Compound  System  Functional  Remark  Result
dried amorphous SiO2, with strained, exposed Si and 1.4 free OH per nm²  reaction Mo(CO)6 → Mo(CO)5* + CO, 1.45 nm² cell  r2SCAN+rVV10  one patch of a glass that a learned potential made; the slab has a lower form  bond distance of the new Mo-O bond in the final state 2.41 Å
OH-covered a-InGaZnO4 with 6.9 OH nm⁻²  reaction O-H* + MoO2Cl2 → O-MoO2Cl* + HCl (first ligand exchange), cell cross-section 1.16 nm² parallel to the surface  r2SCAN+rVV10  one patch of a glass that a learned potential made  product-state bond length of the newly formed Mo–O bond 1.83 Å
Mo native oxide, modeled as a-MoO3 with 4.1 OH/nm²  reaction O-H* + MoCp2H2 → O-MoH(C5H5)2* + H2 (MoCp2H2 = bis(cyclopentadienyl)dihydridomolybdenum), cell footprint 1.46 nm²  r2SCAN+rVV10  one patch of a glass that a learned potential made  bond distance of the new Mo-O bond in the final state 1.93 Å
amorphous WO3 with 4.1 × 10¹⁴ OH/cm² (model of W native oxide)  reaction O-H* + MoCp2H2 → O-MoH2(C5H5)* + CpH (MoCp2H2 = bis(cyclopentadienyl)dihydridomolybdenum), cell footprint 1.46 nm²  r2SCAN+rVV10  one patch of a glass that a learned potential made  bond distance of the new Mo-O bond in the final state 1.87 Å
uncovered monoclinic HfO2(-111)  reaction MoO2Cl2 → MoO2Cl* + Cl* (dissociative adsorption), cell cross-section 1.31 nm² parallel to the surface  r2SCAN+rVV10  -  product-state bond length of the newly formed Mo–O bond 2.32 Å; product-state bond length of the newly formed Cl–Hf bond 2.44 Å
amorphous TiO2 film surface with an areal OH density of 4.1/nm²  reaction Mo(CO)6 → Mo(CO)5* + CO, cell footprint 1.46 nm²  r2SCAN+rVV10  one patch of a glass that a learned potential made  bond distance of the new Mo-O bond in the final state 2.28 Å
amorphous Al2O3 film surface with an areal OH density of 7.2/nm²  reaction O-H* + MoOF4 → O-MoOF3* + HF, cell footprint 1.11 nm²  r2SCAN+rVV10  one patch of a glass that a learned potential made; other bonds change too; the slab has a lower form  bond distance of the new Mo-O bond in the final state 1.77 Å
hydroxylated hexagonal La2O3(0001) at a coverage of 10.0 OH per nm²  reaction O-H* + MoO2Cl2 → O-MoO2Cl* + HCl (first ligand exchange), cell cross-section 1.20 nm² parallel to the surface  r2SCAN+rVV10  -  product-state bond length of the newly formed Mo–O bond 1.76 Å
4H-SiC(0001), with one OH on each top Si atom  reaction O-H* + MoCl5 → O-MoCl4* + HCl, 0.98 nm² cell  r2SCAN+rVV10  on the hexagonally stacked one of this polytype's two terraces  bond distance of the new Mo-O bond in the final state 1.81 Å
disordered RuO2 layer on Ru(0001), with 3.8 OH per nm² (a model of ruthenium's native oxide)  reaction O-H* + MoOF4 → O-MoOF3* + HF, 1.57 nm² cell  r2SCAN+rVV10  one patch of a glass that a learned potential made  bond distance of the new Mo-O bond in the final state 1.74 Å
TiN(111) terminated by a full O overlayer where the next N plane would sit, with one H per three O  reaction O-H* + MoF6 → O-MoF5* + HF, cell footprint 0.93 nm²  r2SCAN+rVV10  -  bond distance of the new Mo-O bond in the final state 2.18 Å
bare bixbyite In2O3(111)  reaction MoO2Cl2 → MoO2Cl* + Cl* (dissociative adsorption), cell cross-section 1.78 nm² parallel to the surface  r2SCAN+rVV10  -  product-state bond length of the newly formed Mo–O bond 1.88 Å; product-state bond length of the newly formed Cl–In bond 2.62 Å
AlN(10-10) surface terminated by one OH per top-layer Al and one H per top-layer N  reaction O-H* + MoO2Cl2 → O-MoO2Cl* + HCl (first ligand exchange), cell cross-section 0.93 nm² parallel to the surface  r2SCAN+rVV10  -  product-state bond length of the newly formed Mo–O bond 1.84 Å
amorphous Ta2O5 with 4.7 OH per nm²  reaction O-H* + MoOF4 → O-MoOF3* + HF, 1.27 nm² cell  r2SCAN+rVV10  one patch of a glass that a learned potential made; the slab has a lower form  bond distance of the new Mo-O bond in the final state 1.79 Å